Formula & Space group & Case & Method & Remark & EA [eV] & lab value \\
\hline
ZrTe$_2$ & - & sheet & HSE & doubtful: the k-points may have missed a band edge, or a crossing of bands & 4.81 & - \\
(11-20)-oriented Si$_2$CGe surface & P3m1 & thickness t = 6.9 Å & LDA & - & 4.38 & - \\
(110)-oriented rock-salt PbSe surface & Fm-3m & thickness t = 11.0 Å & HSE & - & 4.21 & PbSe (Fm-3m): electron affinity 4.2 eV \\
(010)-oriented CaF$_2$ surface & Pmc2$_1$ & thickness t = 4.2 Å & HSE06@PBE & - & 1.99 & - \\
(11-20)-oriented MgGeN$_2$ surface & P3m1 & thickness t = 11.2 Å & SCAN & - & 4.03 & - \\
double perovskite Cs2AgInF6 & Fm-3m & (110) surface, 6.4 Å film & LDA & - & 4.24 & - \\
(11-20)-oriented wurtzite BN surface & - & thickness t = 8.9 Å & HSE06@PBE & - & 2.23 & BN (cubic, F-43m): electron affinity -0.3 eV \\
Bi4InSbTe9 & Cm & sheet, 2 layers & HSE06+D3(BJ) & doubtful & 4.71 & - \\